Computed values

Calculations on Ge on B's site in cubic BAs (F-43m) (charge +1) with DFT (r2SCAN) yield a Ge–As distance to the 4 nearest As neighbors of 2.32 Å and a Ge–As stretching force constant for the 4 nearest As neighbors of 12.2 eV/Å².